DFT-PBEsol run on Mg6Pt2Ag (P-3m1) finished: cell volume per atom = 17.4 A^3/atom
r2SCAN+SOC run on LaY4Al2 (R-3m, No. 166) finished: cell volume per atom = 28.5 A^3/atom
DFT-PBEsol run on Fe3PtAl4 (P4/mmm) finished: cell volume per atom = 12.1 A^3/atom
PET-OMat-S (machine-learned potential) run on Sr2SeH2 (C2/m, No. 12) finished: cell volume per atom = 20.5 A^3/atom